crystal, symmetry, system, functional, result
FeMoCl6, "P2, monoclinic", -, r2SCAN+U+rVV10, formation energy -1.15 eV per atom
Fe7P, "Im-3m, cubic", transition: Curie, "PBE linear response, Monte Carlo", Curie temperature by linear response 636 K
Li2MnF5, P-1, -, r2SCAN+rVV10, formation energy -3.03 eV per atom
Na2NiO2, Immm, no spin, r2SCAN+rVV10, density 4.04 g/cm³; cohesive energy 3.97 eV/atom